Formula; Symmetry; System; Functional; Remark; Result
O vacancy near the o-Hf₀.₅Zr₀.₅O₂(100)/a-SiO₂ interface; -; 0.3 Å into the orthorhombic Hf0.5Zr0.5O2 from interface 1, total charge +2, reaction: H in the O vacancy + H on a nearby anion → the vacancy + H2; r2SCAN + harmonic transition-state theory; "one path at one site in one model; an end point may not be fully relaxed; more than one step, with one saddle converged; only H's modes are counted, with one too many at the saddle; no tunnelling; not checked against measurements"; "forward H/D kinetic isotope effect at 125 °C 1.2; forward H/D kinetic isotope effect at 400 °C 1.1"
single bismuth adatom on suspended monolayer ZrS₂ (1T polytype) without defects; -; -; RPBE on r2SCAN+rVV10 geometries; "not checked against measurements; may not be converged"; out-of-plane migration barrier through the layer from the landing site 3.09 eV
CH₂C(CH)CH adsorbed on the Si-terminated (101̄1) surface of hexagonal MoSi₂; -; -; rev-vdW-DF2; -; "d_min(C–Si), adsorbate C to surface Si 1.87 Å; d_min(C–Mo), adsorbate C to surface Mo 2.34 Å; max. C-H bond length (adsorbate) 1.10 Å; longest C–C bond in the adsorbed species 1.52 Å"
(100) surface of Si₀.₅Ge₀.₅ whose dimers each carry OH on silicon and H on germanium, on alternate sides of the row; -; etch step (*Ge)(*GeH)(*Si)Si(OH) + HBr(g) → (*GeH)(*Si)SiBr(OH) + *GeH (HBr breaking the Si-Ge back bond), reacting Si initially bonded to O (1.66 Å), Si (2.36 Å), Ge (2.39 Å) and Ge (2.47 Å), breaking the 2.39 Å bond, cell area 1.22 nm²; HSE06-D3(BJ)//r2SCAN+rVV10 with a ωB97M-V cluster correction; "not checked against measurements; one random arrangement of the alloy"; adsorption energy E_ads before reaction (negative = exothermic) -0.43 eV
Al-doped rutile TiO₂ with 2 Al replacing Ti and 1 O vacancy per 8 formula units; -; film orientation: (110), biaxial strain: -1%, space group: Cm, configuration: lowest in energy found, axes: ideal rutile cell with a ≤ b; PBEsol; not checked against measurements; "unit cell parameter a 4.544 Å; lattice constant b 4.544 Å; lattice constant c 2.919 Å; volume per formula unit 30.09 Å³; largest departure of a unit-cell angle from 90° 2.9 deg"
gallium zinc oxide (amorphous, 2 Ga per 1 Zn); -; "Ga atom (neighbours O at 1.78, 1.82, 1.89 and 2.00 Å; nearest metal Ga at 2.75 Å; 2.42 Å from the defect) at an O vacancy (charge +1; the missing O was bonded to 2 Ga and 1 Zn; nearest metals Ga at 1.5 Å, Zn at 2.3 Å, Ga at 2.4 Å, Ga at 3.0 Å and Ga at 3.1 Å)"; HSE06 on r2SCAN geometries; "not checked against measurements; a learned potential made the glass; this method's Ga and In couplings were 30 to 70% too small in two measured radicals; the isotropic part lacks core polarization; this form is never the stable one in HSE06"; "a_iso for ⁶⁹Ga 24.0 MHz; smallest-magnitude principal component of the ⁶⁹Ga HFC tensor 12.9 MHz; ⁶⁹Ga hyperfine tensor eigenvalue of second-largest magnitude 13.0 MHz; principal ⁶⁹Ga hyperfine coupling constant of largest magnitude 46.1 MHz"
bare (101̄0) face of GaN; -; "N atom (in C6H18HfN3; bonded to 2 C and Hf, and to Ga of the surface; one of 2 alike) of the adsorbed product of the step Hf(NMe2)4 → Hf(NMe2)3* + NMe2*, 1.01 nm⁻² coverage"; r2SCAN ΔSCF on r2SCAN+rVV10 geometries; "its lab check passed, but had no case like this; the product may have lower forms"; "E_B(N 1s) (adsorbate-free surface E_vac = 0, calibrated to one experimental line) 403.98 eV; nitrogen 1s core-electron binding energy shift (ΔCEBE) from the same level in the substrate 2.19 eV; ΔBE_initial(N 1s) vs. substrate peak 1.36 eV; ΔBE_final(N 1s) vs. substrate peak 0.83 eV"
α-Al₂O₃; R3̄c; N(O)–Hᵢ complex, charge-state-specific ground-state geometry; HSEsol; "the supercell may bias an open shell's anisotropy; not checked against measurements"; "change in formation energy per unit tensile biaxial strain in the (001) plane for charge state +1 with the Fermi level at the valence band maximum 34 meV/%; strain sensitivity of the defect formation energy under [100] uniaxial tensile stress, signed minimum over orientations (q = +1, Fermi level at VBM) -11 meV/%; upper limit over orientations of the formation energy vs. tensile strain slope, uniaxial stress along [100], charge +1, Fermi energy at the valence band edge 26 meV/%"
the gas-phase dissociation Mo(NMe2)4 → Mo(NMe2)3 + NMe2; -; -; B2GP-PLYP-D3(BJ)//ωB97X-D3(BJ); not checked against measurements; D_0 3.15 eV
aqueous oxidation of the Si-Si bond of Si(OSiH3)(SiH3)(OH)-SiH3 (a cluster model of silicon with oxygen) by peracetic acid; -; stepwise oxidation mechanism, 3 additional explicit waters, etchant concentration 1 mol/L; ωB97M-V/C-PCM//B3LYP-D4; this method missed its lab check; "ΔG_RC relative to isolated reactants (T = 25 °C) 25.7 kJ/mol; Gibbs energy change at 25 °C on going from the separated reactants to transition state 1 (Si-O formation accompanied by 3 H transfers) 82.3 kJ/mol; G_rel of the intermediate (adduct, 25 °C, separated reactants as reference) 54.7 kJ/mol; ΔG(isolated reactants → TS2) at 25 °C (Si-O formation, Si-Si and O-O cleavage and 2 H transfers in TS2) 89.8 kJ/mol; relative free energy of the product complex (PC) at 25 °C, with the sum of the isolated reactants set to zero -529.7 kJ/mol"
reaction Si2* → 2 Si* on Ni/Si-terminated NiSi(111); -; -; r2SCAN+rVV10//rev-vdW-DF2; "the same calculation in rev-vdW-DF2 missed its lab check; an adsorbate's atoms are at most weakly bonded to each other; the barrier may be far too high, as the path may not begin at the reactant's lowest pose"; activation barrier relative to the adsorbed reactant 0.73 eV
tetragonal BaTiO₃(001) film (space group P4mm) between two short-circuited RuO₂-terminated SrRuO₃(001) electrodes; -; thickness 13 cation planes, terminated by BaO, SrRuO₃ in the cubic perovskite structure strained to match the ferroelectric, abrupt junctions, single-domain state; r2SCAN+rVV10; not checked against measurements; "principal strain ε_min of the electrode constrained to the film lattice (negative if compressive) 1.2 %; maximum principal strain of the electrode matched to the film (tensile positive) 1.2 %"
the gas-phase ion-pair formation e⁻ + SnMeBr3 → SnBr3⁻ + CH3⁺ + e⁻; -; -; ωB97M-V//ωB97X-D3(BJ); not checked against measurements; reaction threshold energy from thermochemistry at 0 K 8.51 eV
reaction Ru(Cp)* → Ru(cyclo[CCHCHCHCH])* + H* on Al-terminated RuAl(100); -; -; harmonic transition-state theory on RPBE//rev-vdW-DF2; -; "log10 k_fwd (s⁻¹) at 200 °C -12.2; log10 k_fwd (s⁻¹) at 300 °C -7.9; log10 k_fwd (s⁻¹) at 400 °C -4.8; common logarithm of the rate constant of the back reaction in s⁻¹ per site, at 300 °C and unit coverages 1.6"
the gas-phase dissociative electron attachment e⁻ + SiMe3(SH) → SiMe3⁻ + SH; -; -; B2GP-PLYP-D3(BJ)//ωB97X-D3(BJ); not checked against measurements; reaction threshold energy from thermochemistry at 0 K 3.21 eV
an isolated pair of neutral Sn and Xe atoms; -; lowest electronic state found, head-on collision, by centre-of-mass energy; scalar-relativistic ωB97M-V; not checked against measurements; "distance of closest approach at 1 eV 2.556 Å; distance of closest approach at 3 eV 2.286 Å; distance of closest approach at 10 eV 1.954 Å; distance of closest approach at 30 eV 1.635 Å; distance of closest approach at 100 eV 1.290 Å; distance of closest approach at 300 eV 1.014 Å"